Calculated properties

r2SCAN run on Pd5Cu4 (#139) finished: superconducting temperature at other mu star (0.10) = 0.00 K, superconducting temperature at other mu star (0.16) = 0.00 K
r2SCAN run on Ti3N (#167) finished: superconducting temperature at other mu star (0.10) = 5.5 K, superconducting temperature at other mu star (0.16) = 2.2 K
r2SCAN run on Hf2Si (#140) finished: superconducting temperature at other mu star (0.10) = 0.00 K, superconducting temperature at other mu star (0.16) = 0.00 K
r2SCAN run on Ta3AlC2 (P63/mmc) finished: superconducting temperature at other mu star (0.10) = 0.00 K, superconducting temperature at other mu star (0.16) = 0.00 K